First-principles data

[PW91] platinic oxide, free-standing 2D crystal, -1.6% biaxial strain in its plane: electron affinity = 5.47 eV
[optB88-vdW] tungsten(IV) sulfide, free-standing 2D crystal: electron affinity = 4.17 eV
[HSE03] ordered GaSe0.5S0.5, free-standing 2D crystal, +2% biaxial strain in its plane (remark: doubtful): electron affinity = 3.87 eV
[r2SCAN] ZrSSe, free-standing 2D crystal, +3% biaxial strain in its plane (remark: doubtful): electron affinity = 4.92 eV
[PBEsol] ordered HfS1.5Se0.5, free-standing 2D crystal: electron affinity = 5.19 eV
[PBEsol] ordered W0.5Mo0.5S2, free-standing 2D crystal: electron affinity = 5.65 eV
[SCAN] tungsten(IV) telluride, free-standing 2D crystal, +1.5% uniaxial strain along a shortest lattice vector: electron affinity = 3.73 eV
[r²SCAN+D3(BJ)] Sb2Te3, sheet, +1.5% biaxial strain in its plane: electron affinity = 4.33 eV